Computed values

HSE06 gives a (10-10)-oriented Ga₃MnY₂ surface [P6₃/mmc] (thickness t = 9.5 Å) a calculated bandgap energy of 0.00 eV.
HSE12s gives a (110)-oriented Al₃Pt surface [Pnma] (thickness t = 7.6 Å) a work function of 4.21 eV.
HSE06@PBE gives a (11-20)-oriented AgF₂H surface [R-3m] (thickness t = 3.7 Å) a calculated direct band gap of 4.542 eV.
BEEF-vdW gives the N_O defect (next to 4 Cu) in Ag₂Cu₂O₃ [Fddd] (1 of 12 replaced) (remark: doubtful: it includes the strain energy of another functional's geometry) a substitutional energy of 2.77 eV.
HSE12 predicts that Cs₂S₃TeY₂ [P3m1] has a calculated maximum gap around the Fermi energy of 1.951 eV and a calculated energy of the lowest unoccupied state relative to the highest occupied state of 1.951 eV.
PBEsol predicts that a neutral Zn vacancy (next to 4 S) in Mg2Zn4S5Te [P3] (36-atom cell, from the pure elements) has an E_f of 4.17 eV.
PET-OMAD-S (machine-learned potential) gives Ti3RuPd4 [P4/mmm] (remark: without LO-TO splitting) a highest Γ-point phonon frequency of 292 cm^-1.
OFR2 gives B₆CaCr₂ [Immm] an E_f of -0.45 eV per atom.
r²SCAN predicts that Al₂NiTi [P3m1] has a unit-cell parameter a of 2.799 Å, a unit cell dimension c of 8.488 Å, a ρ of 4.628 g cm⁻³, a mean nearest-neighbor separation of 2.578 Å and a separation of the closest pair of atoms of 2.447 Å.
r²SCAN-L predicts that a (110)-oriented AlLaMgNi surface [Cmc2₁] (thickness t = 11.9 Å) has a near-Fermi-level density of states (DOS, window half-width ≈ 0.2 eV) of 0.625 states/eV per atom.
PBEsol gives Lu substituting for La in La3MnAlS7 [P63] (1 in 6) (remark: not the ground state) a net spin magnetization integrated over the cell of 10 μ_B and a largest local magnetic moment (spin contribution) of 4.152 μ_B.
optB88-vdW predicts that the S_Te defect (site 3 of 3) in CdPb₅Se₃Te₃ [P3m1] (1 of 12 replaced) has a calculated maximum gap around the Fermi energy of 0.572 eV and a calculated energy of the lowest unoccupied state relative to the highest occupied state of 0.572 eV.
PET-OMat-S+D3(BJ) (machine-learned potential) gives Ag₄GeHg₂S₆SiTe₂ [Pm] an E_f of -0.25 eV per atom.
PBEsol gives a slab cut parallel to the (100) plane of Al₃Ta₂ (roughly 9 Å in thickness, outermost Al sites occupied by Ru) a work function of 4.22 eV.
HSE06+D3 predicts that a two-dimensional crystal of SSi [Cmc2₁] (2 ML) has an E_vac − E_VBM of 5.44 eV.
PBEsol predicts that the Ag_Rh defect in C15 LaRh₂ (1 of 16 replaced) has a substitutional energy of 0.72 eV.